[r2SCAN] MgCuZnCdSe4 in I-4: energy of formation = -0.7 eV per atom
[PET-OMat-S (machine-learned potential)] CuFeSb in P4/nmm: energy of formation = 0.0 eV per atom
[r2SCAN+rVV10] Zn2Pb2AsP2Sb in C2: energy of formation = 0.0 eV per atom
[HSE06] Co3Pt3Ni2 in Fmmm: energy of formation = -0.4 eV per atom
[PET-OMAD-S (machine-learned potential)] Be2Zn2Se3Te in R3m: energy of formation = -0.6 eV per atom
[r2SCAN+SOC] SrLaPdIn in F-43m: energy of formation = -0.5 eV per atom
[r2SCAN] Pb3Hg3S4Se2 in P3m1: energy of formation = -0.3 eV per atom
[PBEsol] CaInSe2 in P4/mmm: energy of formation = -1.2 eV per atom
[OFR2] LaCuSn in F-43m: energy of formation = -0.7 eV per atom
[r2SCAN] Ga3SeS in P2/m: energy of formation = -0.3 eV per atom
[vdW-DF] TiRuIr6 in P4/mmm: energy of formation = -0.3 eV per atom
[PBEsol] Au3VS2Te2 in Cmm2: energy of formation = -0.2 eV per atom
[PBEsol] TiTa2W3 in P-3m1: energy of formation = -0.1 eV per atom
[WC] IrPS in P213 (remark: doubtful: it includes the strain energy of another functional's geometry): energy of formation = -0.8 eV per atom
[PET-MAD-S 1.6 (machine-learned potential)] BaMg2Cu2 in I4/mmm: energy of formation = 0.0 eV per atom
[r2SCAN] InGaSbAs in Cc: energy of formation = -0.3 eV per atom